1. BaAu2SnSeS3 (P1, No. 1): DFT-PBEsol direction-averaged hole mass mh (harmonic mean) 0.482 m_0
2. Hf3ZrO8 (I-42m, No. 121): vdW-DF-cx (remark: doubtful) direction-averaged hole mass mh (harmonic mean) 1.183 m_0